DFT results

With rev-vdW-DF2, we obtain for Ni(EtCp)2 adsorbed on Al/Ni-terminated NiAl(110) precovered with 1.8 CH3CH(CH2)CH3 per nm² (slab area 1.64 × 10⁻¹⁴ cm² per cell) a minimum adsorbate–surface C–Ni distance of 2.13 angstrom, a maximum C–C bond distance in the adsorbate of 1.53 angstrom and a longest Ni-C bond length in the adsorbate of 2.18 angstrom.